Simulation summary

Formula & Space group & System & Theory & Remark & Result \\
\hline
CH3C(CH2)NC(CH3)NC(CH3)CH3 adsorbed on Ni-terminated δ-Ni2Si(100) (axes b < a < c) & - & - & detailed balance with unit sticking on rev-vdW-DF2 & this method missed its lab check on binding energies & log10 of the desorption rate constant in s⁻¹ at 200 °C -9.3; log10 of the desorption rate constant in s⁻¹ at 300 °C -4.1; log10 of the desorption rate constant in s⁻¹ at 400 °C -0.4 \\
tantalum heminitride & P$\bar{3}$1m, no. 162 & one H atom captured by the Ta monovacancy & r2SCAN+rVV10 on rescaled r2SCAN geometries & not checked against measurements & base-10 logarithm of the number of vacancies per host atom needed to bind half of the hydrogen atoms at 100 °C -9.6; base-10 logarithm of the number of vacancies per host atom needed to bind half of the hydrogen atoms at 400 °C -5.4; base-10 logarithm of the number of vacancies per host atom needed to bind half of the hydrogen atoms at 800 °C -3.3 \\
anatase TiO2 with 2 La for Ti and 2 Cl for O in 8 formula units & - & lowest arrangement found, stress-free, space group P-1 & DD-PBE0 on r2SCAN+rVV10 geometries & not checked against measurements; the anatase cell is probably only metastable; the anatase cell is partly reconstructed & computed energy gap 4.64 eV \\
silicon vacancy on the Hf/Si-terminated (001) face of HfSi in the FeB structure & - & ideal cut, lowest-energy termination & RPBE & not checked against measurements; this ideal face wouldn't be stable in equilibrium & ΔE$_{f}$^eff vs. stoichiometric bulk at 300 °C 1.48 eV \\
a-InGaZnO (In:Ga:Zn = 1:2:1) & - & O atom (neighbours Ga at 1.89 Å (which has 4 O), In at 2.14 Å (6 O), In at 2.18 Å (5 O), In at 2.47 Å (6 O)), defect-free, quenched sample 4, 1 eV broadening, energy scale calibrated to ZnO's measured peak & r2SCAN with half a core hole & not checked against measurements; a learned potential made the glass & cross section at the 1st of 3 maxima in the O K-edge NEXAFS spectrum 0.96 Mb; σ$_{abs}$ at O K-edge peak 2 of 3 1.09 Mb; σ$_{abs}$ at the 3rd of 3 O K-edge peaks 1.22 Mb \\
antipolar orthorhombic (Pbca) ZrO$_{2}$ doped with 6.25 cat.% Yb, charge-compensated by oxygen vacancies on 1.56% of the O sites & - & stress-free, one quasi-random Zr30Yb2O63 cell & r2SCAN+rVV10 & not checked against measurements & energy above the polar orthorhombic phase (Pca2_1) -9.6 meV per formula unit \\
gaseous B(vinyl)3⁺ & - & doublet, cation of: trivinylborane & ωB97X-D3(BJ) & - & Hirshfeld atomic charge of B 0.23 e; least positive Hirshfeld charge on one vinyl ligand 0.14 e; most positive Hirshfeld charge on one vinyl ligand 0.32 e; Hirshfeld N$_{α}$ − N$_{β}$ for the B atom 0.05; lowest Hirshfeld spin population on one vinyl ligand 0.00; highest Hirshfeld spin population on one vinyl ligand 0.48 \\
non-crystalline In-Zn oxide of metal composition In:Zn = 1:3 & - & Zn atom (bonded to 5 O; 3.90 Å from the defect) at an O vacancy (charge 0; the missing O was bonded to 1 In and 3 Zn; nearest metals Zn at 1.6 Å, Zn at 1.8 Å, In at 1.9 Å, Zn at 3.1 Å and Zn at 3.2 Å) & HSE06 on r2SCAN geometries & such values missed their lab check; a learned potential made the glass; it may ionize in a larger cell & ⁶⁷Zn quadrupole coupling constant (C_Q) -16.9 MHz \\
polar Pca2₁ phase of ZrO$_{2}$ with 3.12 cat.% In and 3.12 cat.% Nb & - & stress-free, one quasi-random Zr30InNbO64 cell, uniform polarization reversal with the polar and spacer layers swapping roles & r2SCAN+rVV10 & not checked against measurements & ΔE(reversed − initial), same dopant site occupancy -0.3 meV per formula unit; spontaneous polarisation along c, taken as half the switched charge 53.5 μC/cm² \\
silicon (100) surface (2×1) whose dimers each carry one hydrogen atom and one OH group, with all the groups on the same side of the row & - & C atom (in C3H7O; bonded to 3 H and C; one of 2 alike) of reacted acetone (turned into C3H7O (with H from the slab, on Si)), coverage 0.85 per nm² & r2SCAN ΔSCF on r2SCAN+rVV10 geometries & not checked against measurements; other products may be lower & core-level C 1s binding-energy shift (relative to C bonded to 3 H and C in gaseous acetone) -2.05 eV; initial-state part of the C 1s shift (relative to C bonded to 3 H and C in gaseous acetone) -0.44 eV; final-state (screening) part of the C 1s shift (relative to C bonded to 3 H and C in gaseous acetone) -1.61 eV \\
O vacancy near the monoclinic-HfO$_{2}$(001)/amorphous-SiO$_{2}$ interface & - & 2.5 Å into the monoclinic HfO2 from interface 1, at a site bonded to 4 Hf & r2SCAN & one site in one model; a metastable level in HSE06; the same calculation in HSE06 missed its lab check & trap level E$_{t}$(+2/+1) above E$_{V}$ of monoclinic HfO$_{2}$ 2.81 eV; trap level E$_{t}$(+1/0) above E$_{V}$ of monoclinic HfO$_{2}$ 2.75 eV \\
LuNiSn4 & Cmmm & r2SCAN structure, axes a < c < b & r2SCAN + SOC + Boltzmann transport with a constant mean free path & not checked against measurements & transverse ordinary magnetoresistance Δρ/ρ$_{0}$ (three-axis mean, B × mean free path = 100 T·nm) 5.4 %; transverse ordinary magnetoresistance Δρ/ρ$_{0}$ (three-axis mean, B × mean free path = 1000 T·nm) 110 %; orbital magnetoresistance with field parallel to current (average of three axes, B times mean free path = 100 T nm) 2.2 %; orbital magnetoresistance with field parallel to current (average of three axes, B times mean free path = 1000 T nm) 26 % \\
wurtzite AlN with Mg on 6.25% of the cation sites and Mo on 2.08% of the cation sites & - & stress-free, one quasi-random Al44Mg3MoN48 cell & LDA & - & longitudinal bulk acoustic wave velocity along the c axis, open circuit 10.28 km/s \\
gaseous TiBr2 & - & - & r2SCAN-D4//PBE0-D3(BJ) & - & E$_{BS}$(M$_{S}$ = 0) − E(S = 1) 45.2 kJ/mol \\
HO$_{2}$⁻ binding to [Mn(H$_{2}$O)$_{6}$]³⁺ in water (giving [Mn(HO$_{2}$)(H$_{2}$O)$_{5}$]²⁺ + H$_{2}$O) & - & ligand, in any protonation state: peroxide & r2SCAN-D4/SMD//B3LYP-D4 with no outer waters & the same calculation in ωB97M-V/SMD missed its lab check; the method's mean absolute error on like measurements is 8.8 log units; spin-contaminated & base-10 logarithm of the binding constant K at 25 °C 36.7 \\
polar orthorhombic hafnium(IV) oxide & Pca2$_{1}$, no. 29 & point defect $\mathrm{Si_{Hf}}$, in its lowest form at each charge & HSE06 & not checked against measurements & change in defect formation energy at -1.5% volumetric strain under hydrostatic deformation, charge state 0 -73 meV; change in defect formation energy at +1.5% volumetric strain under hydrostatic deformation, charge state 0 34 meV; ΔE$_{form}$ (-2% biaxial strain, (001) plane, q = 0) -158 meV; ΔE$_{form}$ (+2% biaxial strain, (001) plane, q = 0) -153 meV; ΔE^f (q = 0, σ ∥ [100], ε = -1%) 67 meV; ΔE^f (q = 0, σ ∥ [100], ε = +1%) -97 meV \\